DFT results

formula; space group; system; method; remark; surface energy γ [J m⁻²]
LiAlSiO4; Imma; (121) surface; r2SCAN; -; 1.61
potarite (HgPd); P4/mmm, no. 123; (101)-oriented surface; r2SCAN; -; 0.85
BiBr6Sb(10-12) surface; P312, no. 149; -; optB86b-vdW; -; 0.22
LaPtGe2; Immm; (001) surface; r2SCAN; -; 1.08
Al3BiO6(0001) surface; P-3, no. 147; -; r2SCAN+D4; -; 0.12
Ca2Ge4LaMg4(121) surface; Immm, no. 71; -; r2SCAN; -; 0.73
SnTh2(112) surface; I4/mcm, no. 140; -; PBE; -; 1.12
LaRhSi(100) surface; P213, no. 198; -; r2SCAN; -; 1.42
Pd2S3Tl(0001) surface; P-3m1, no. 164; -; r2SCAN+rVV10; -; 0.28
B2Rh3Sr(10-11) surface; P6/mmm, no. 191; -; PBE; -; 1.42
hexagonal NiSb(20-21) surface; -; alternative slab cut, spin polarization off; r2SCAN+rVV10; -; 1.32
Cd3Cl16HgLi8(001) surface; C2/m, no. 12; -; r2SCAN+rVV10; -; 0.14
I2Pb(013) surface; Pmmn, no. 59; -; rev-vdW-DF2; -; 0.15
CrV(110) surface; P4/nmm, no. 129; treated as non-magnetic; PBE; -; 2.87
GeLaRu(010) surface; Cmcm, no. 63; -; r2SCAN; -; 0.25
CuPdPt(103) surface; I4mm, no. 107; -; r2SCAN; -; 1.63
BiCuTe2(10-10) surface; P63mc, no. 186; -; r2SCAN+rVV10; -; 0.42
Al4Pr3Si6(0001) surface; P-3m1, no. 164; -; r2SCAN; -; 0.86
HfS3Sn(100) surface; Pnma, no. 62; -; r2SCAN+rVV10; -; 0.33
PdRb2Te2(110) surface; Immm, no. 71; -; r2SCAN+rVV10; -; 0.30
AlF5Tl2(110) surface; P4/mmm, no. 123; -; r2SCAN+rVV10; -; 0.26
CeRh3B2; P6/mmm; (11-21) surface; r2SCAN; -; 1.86
Pt5Si(103) surface; I4/mcm, no. 140; -; r2SCAN; -; 1.47
Al12Mo(110) surface; Im-3, no. 204; -; r2SCAN; -; 1.18
PtS; P42/mmc; (102) surface; r2SCAN+rVV10; may be polar; 1.39
B2 RuZr(110) surface; -; -; r2SCAN+rVV10; -; 2.55
BaInNi4(100) surface; F-43m, no. 216; same orientation, cut at a different position; r2SCAN; -; 0.92
In2Ni11Te4(001) surface; Amm2, no. 38; treated as non-magnetic; r2SCAN+rVV10; -; 0.41
LiIrSn4; I4/mcm; (001) surface; PBE; -; 0.47
Ca3H2La8N9(40-3) surface; C2/m, no. 12; -; r2SCAN+rVV10; -; 0.82
CaGePtY(001) surface; Amm2, no. 38; -; r2SCAN; -; 0.79
Au4BaCa3(001) surface; P4/mmm, no. 123; -; PBE; -; 0.53